First-principles data

Within r2SCAN, a-InGaZnO (In:Ga:Zn = 1:3:2) with one O atom replaced by N (where the host O had one 1.85 Å bond to Ga and two bonds to In of 2.09 and 2.09 Å) (remark: a learned potential made the glass; not checked against measurements, and a related check on crystals missed; one site in one model) is found to have a reaction energy of filling the O vacancy (negative if favourable) (from ½N2, charge 0 when empty and -1 when filled, Fermi level at the conduction band minimum) of 0.55 eV and a reaction energy of filling the O vacancy (negative if favourable) (from ½N2, charge +2 when empty and -1 when filled, Fermi level at the conduction band minimum) of 0.80 eV.

a-InGaZnO (In:Ga:Zn = 3:1:2) with one O atom replaced by F (on the site of a host O formerly bound to In (2.08 Å), In (2.16 Å), In (2.20 Å) and In (2.28 Å)) was studied in HISS (remark: a learned potential made the glass; not checked against measurements; one site in one model), where its reaction energy of filling the O vacancy (negative if favourable) (from ½F2, charge 0 when empty and +1 when filled, Fermi level at the conduction band minimum) equals -4.05 eV and its reaction energy of filling the O vacancy (negative if favourable) (from ½F2, charge +2 when empty and +1 when filled, Fermi level at the conduction band minimum) equals -5.45 eV.

Within DD-PBE0, nitrogen incorporated in place of oxygen in an amorphous In-Ga-O network (In-to-Ga ratio of 3 to 1) (O site originally coordinated by two Ga at 1.84 and 1.98 Å and two In at 2.24 and 2.43 Å) (remark: a learned potential made the glass; not checked against measurements, and a related check on crystals missed; one site in one model) is found to have a reaction energy of filling the O vacancy (negative if favourable) (from ½N2, charge 0 when empty and -1 when filled, Fermi level at the conduction band minimum) of -0.05 eV and a reaction energy of filling the O vacancy (negative if favourable) (from ½N2, charge +2 when empty and -1 when filled, Fermi level at the conduction band minimum) of 0.36 eV.

Within DD-PBE0, the fluorine-on-oxygen substitutional defect in InGaZnO4 (amorphous, low density, 4.75 g/cm³) (where the host O had one 1.82 Å bond to Ga and two bonds to In of 2.06 and 2.11 Å) (remark: a learned potential made the glass; not checked against measurements; one site in one model) is found to have a reaction energy of filling the O vacancy (negative if favourable) (from ½F2, charge 0 when empty and +1 when filled, Fermi level at the conduction band minimum) of -3.53 eV and a reaction energy of filling the O vacancy (negative if favourable) (from ½F2, charge +2 when empty and +1 when filled, Fermi level at the conduction band minimum) of -5.14 eV.

Within HSE06, a-InGaZnO (In:Ga:Zn = 10:1:1) with one O atom replaced by Cl (on the site of a host O formerly bound to In (2.15 Å), In (2.15 Å), In (2.21 Å) and In (2.21 Å)) (remark: a learned potential made the glass; not checked against measurements; one site in one model) is found to have a reaction energy of filling the O vacancy (negative if favourable) (from ½Cl2, charge 0 when empty and +1 when filled, Fermi level at the conduction band minimum) of -1.06 eV and a reaction energy of filling the O vacancy (negative if favourable) (from ½Cl2, charge +2 when empty and +1 when filled, Fermi level at the conduction band minimum) of -1.36 eV.

chlorine incorporated in place of oxygen in the amorphous Ga2O3 network (in place of an O atom that had three Ga nearest neighbors at 1.79, 1.86 and 1.98 Å) was studied in HSE06 (remark: a learned potential made the glass; not checked against measurements; one site in one model), where its reaction energy of filling the O vacancy (negative if favourable) (from ½Cl2, charge 0 when empty and +1 when filled, Fermi level at the conduction band minimum) equals 0.13 eV and its reaction energy of filling the O vacancy (negative if favourable) (from ½Cl2, charge +2 when empty and +1 when filled, Fermi level at the conduction band minimum) equals -2.56 eV.

N on O's site in amorphous In-Ga-Zn oxide (In:Ga:Zn = 2:1:3) (at an O site originally bonded to Zn at 1.94 Å, Zn at 1.97 Å, In at 2.12 Å, In at 2.27 Å) was studied in r2SCAN (remark: a learned potential made the glass; not checked against measurements, and a related check on crystals missed; one site in one model), where its reaction energy of filling the O vacancy (negative if favourable) (from ½N2, charge 0 when empty and -1 when filled, Fermi level at the conduction band minimum) equals 0.77 eV and its reaction energy of filling the O vacancy (negative if favourable) (from ½N2, charge +2 when empty and -1 when filled, Fermi level at the conduction band minimum) equals 1.54 eV.

Within DD-PBE0, F on O's site in amorphous In-Ga-Zn oxide (In:Ga:Zn = 2:1:2) (at an O site originally bonded to Zn at 1.97 Å, In at 2.04 Å, In at 2.09 Å) (remark: a learned potential made the glass; not checked against measurements; one site in one model) is found to have a reaction energy of filling the O vacancy (negative if favourable) (from ½F2, charge 0 when empty and +1 when filled, Fermi level at the conduction band minimum) of -4.47 eV and a reaction energy of filling the O vacancy (negative if favourable) (from ½F2, charge +2 when empty and +1 when filled, Fermi level at the conduction band minimum) of -5.49 eV.

N on O's site in amorphous In-Ga-Zn oxide (In:Ga:Zn = 1:4:1) (at an O site originally bonded to Ga at 1.81 Å, Ga at 1.87 Å, Zn at 1.94 Å) was studied in r2SCAN (remark: a learned potential made the glass; not checked against measurements, and a related check on crystals missed; one site in one model), where its reaction energy of filling the O vacancy (negative if favourable) (from ½N2, charge 0 when empty and -1 when filled, Fermi level at the conduction band minimum) equals 0.05 eV and its reaction energy of filling the O vacancy (negative if favourable) (from ½N2, charge +2 when empty and -1 when filled, Fermi level at the conduction band minimum) equals -0.21 eV.

N on O's site in amorphous Ga-Zn oxide (Ga:Zn = 1:2) (at an O site originally bonded to Ga at 1.92 Å, Zn at 1.96 Å, Zn at 1.99 Å, Zn at 2.09 Å) was studied in DD-PBE0 (remark: a learned potential made the glass; not checked against measurements, and a related check on crystals missed; one site in one model), where its reaction energy of filling the O vacancy (negative if favourable) (from ½N2, charge 0 when empty and -1 when filled, Fermi level at the conduction band minimum) equals -0.42 eV and its reaction energy of filling the O vacancy (negative if favourable) (from ½N2, charge +2 when empty and -1 when filled, Fermi level at the conduction band minimum) equals -2.17 eV.

Within DD-PBE0, a-InGaZnO (In:Ga:Zn = 3:2:1) with one O atom replaced by Cl (O site originally coordinated by two Ga at 1.86 and 1.95 Å and one In at 2.15 Å) (remark: a learned potential made the glass; not checked against measurements; one site in one model; includes a lasting rearrangement of the glass) is found to have a reaction energy of filling the O vacancy (negative if favourable) (from ½Cl2, charge 0 when empty and +1 when filled, Fermi level at the conduction band minimum) of -2.70 eV and a reaction energy of filling the O vacancy (negative if favourable) (from ½Cl2, charge +2 when empty and +1 when filled, Fermi level at the conduction band minimum) of -2.75 eV.

chlorine incorporated in place of oxygen in an amorphous In-Ga-O network (In-to-Ga ratio of 1 to 1) (on O site, pre-defect bond distances 2.02 Å to Ga and 2.09/2.17/2.33 Å to In) was studied in HSE06 (relaxed in HSE06) (remark: a learned potential made the glass; not checked against measurements; one site in one model), where its reaction energy of filling the O vacancy (negative if favourable) (from ½Cl2, charge 0 when empty and +1 when filled, Fermi level at the conduction band minimum) equals -0.66 eV and its reaction energy of filling the O vacancy (negative if favourable) (from ½Cl2, charge +2 when empty and +1 when filled, Fermi level at the conduction band minimum) equals -2.22 eV.